Simulation summary

Ti5Si3 (P63/mcm), Mn5Si3-type structure, in tension along [0001], other stresses relaxed / r2SCAN meta-GGA (remark: run without spin, though a magnetic state lies lower at the highest stress; past the first instability in r2SCAN) / separation of the neighboring titanium atoms pulled apart most under tensile loading to 25% strain 3.194 angstrom / separation of the neighboring titanium atoms pulled apart most under tensile loading to 27.5% strain 3.258 angstrom